At the r2SCAN meta-GGA level, Y$_{2}$Sr$_{2}$Se$_{5}$ (P4/mmm) shows a formation energy of -2.0 eV per atom.